Task: estimate the r2SCAN+U+rVV10 result for LiVMoCl6 [P312].
Answer: E_form -1.5 eV/atom

Q: What does r2SCANh give for LaBiO2Cl2 [P2_1/m]?
A: The E_form is -2.5 eV/atom.

Task: estimate the r2SCAN result for ZrMn4As2 [P42/mnm].
Answer: E_form -0.4 eV/atom

Task: estimate the r2SCAN+rVV10 result for KCd2InCl6 [Fm-3m].
Answer: E_form -1.5 eV/atom

Task: estimate the r2SCAN+rVV10 result for α-LaB3O6.
Answer: E_form -3.0 eV/atom

Q: What does BEEF-vdW give for U2TaC3 [R-3m]?
A: The E_form is -0.4 eV/atom.

Task: estimate the r2SCAN result for ordered Fe3Ge0.5Si0.5 [P4/mmm].
Answer: E_form -0.1 eV/atom

Task: estimate the r2SCAN+rVV10 result for LiPbF3 [Pnma].
Answer: E_form -2.8 eV/atom

Task: estimate the r2SCAN result for Be2B2O5 [Cmc2_1].
Answer: E_form -2.7 eV/atom

Q: What does r2SCAN+rVV10 give for KCrF3 [Pnma]?
A: The E_form is -2.9 eV/atom.

Task: estimate the r2SCAN result for Mn3Ru3BAs2 [P-62m].
Answer: E_form -0.1 eV/atom

Task: estimate the PBE result for SrCr2As2 [I4/mmm].
Answer: E_form -0.5 eV/atom

Q: What does r2SCAN give for Lu4Ta2O11 [Cm]?
A: The E_form is -3.6 eV/atom.

Q: What does PBE give for HoLuS2 [R-3m]?
A: The E_form is -1.9 eV/atom.

Q: What does r2SCAN give for NaPd [P-6m2]?
A: The E_form is -0.1 eV/atom.

Q: What does PBE give for Zn2Sc2(CN2)5 [P-1]?
A: The E_form is -0.4 eV/atom.

Task: estimate the r2SCAN+rVV10 result for Fe2Co3RuSi2 [P-4m2].
Answer: E_form -0.4 eV/atom

Q: What does HSE06 give for cubic SrSnO3 [Pm-3m]?
A: The E_form is -2.2 eV/atom.

Task: estimate the r2SCAN+rVV10 result for Cs2ScIO6 [Fm-3m].
Answer: E_form -1.7 eV/atom

Q: What does r2SCAN+U+rVV10 give for NaMnF4 [P2/c]?
A: The E_form is -2.9 eV/atom.

Task: estimate the r2SCAN result for Tl3IrF6 [P-3m1].
Answer: E_form -1.8 eV/atom

Q: What does r2SCAN give for HfCuSiAs [P4/nmm]?
A: The E_form is -0.6 eV/atom.

Task: estimate the r2SCAN result for LiMg3Mn2Te6 [P1].
Answer: E_form -0.8 eV/atom

Q: What does r2SCAN give for PdAu2Ga6 [P-3m1]?
A: The E_form is -0.3 eV/atom.